{"compound": "Na4Au3Al", "space_group": "R3m", "system": "element: Al", "method": "HSE06, with a core hole and no reference", "mean Al 2p3/2 binding energy with a core hole in HSE06 [eV]": 72.68}